First-principles data

NbAg3 (P4/nmm) (uniaxial strain ∥ [001]: -1.5%) was studied in DFT-HSE06, where its calculated energy gap equals 0.00 eV.
Pd3Se4 (C2/m) was studied in DFT-HSE06, where its calculated energy gap equals 0.00 eV.